HISS+SOC gives A15 Ti3Pd an average volume per atom of 15.9 A^3/atom.
LDA gives Au5Cu (P-62m) an electronic DOS in a window of about ±0.2 eV centered on the Fermi energy of 0.296 states/eV per atom.
SevenNet-0 (machine-learned potential) gives TiTa2Ge6 (C222) a bulk modulus K of 141 GPa.
rigid-ion Morse (force field) predicts that rock-salt MgO (ε_[110] = +0.8%, uniaxial) has a strain energy of 0.477 meV per atom and a tension-positive uniaxial stress of 1.994 GPa.
SevenNet-0 (machine-learned potential) predicts that Ba2Mg3Ga (R-3m) has an average volume per atom of 31.0 A^3/atom.
WC predicts that Li2Al2Se3Te (C2) has a conduction-band effective mass of 0.25 m₀.
LDA gives MnFeZn4 (P4/mmm) a net magnetization of 0.84 μB per atom.
LDA gives BaMgCd (P-6m2) (remark: doubtful: it relaxed to a cell whose proportions differ from the given one's by over 8%) an electronic DOS in a window of about ±0.2 eV centered on the Fermi energy of 0.756 states/eV per atom and an average electron speed at the Fermi level of 4.284 10⁵ m/s.